Simulation summary

tin on the zinc site near the interface of a-Al₂O₃ on a-InGaZn₄O₇, 2.7 Å into the amorphous InGaZn4O7 from interface 2, at a site bonded to 4 O by DFT-HSE06 (remark: one site in one model; a metastable level; the glass itself may hold the carrier; not converged with the cell's size; this method missed its lab check; includes rebonding) => optical (vertical) transition level ε_opt(+1→0) with respect to the valence band maximum of amorphous InGaZn₄O₇ 2.61 eV, E_relax after vertical transition (+1 → 0) 1.09 eV, optical (vertical) transition level ε_opt(0→+1) with respect to the valence band maximum of amorphous InGaZn₄O₇ 0.48 eV, E_relax after vertical transition (0 → +1) 1.04 eV, total mass-weighted displacement, +1/0 4.8 amu^½ Å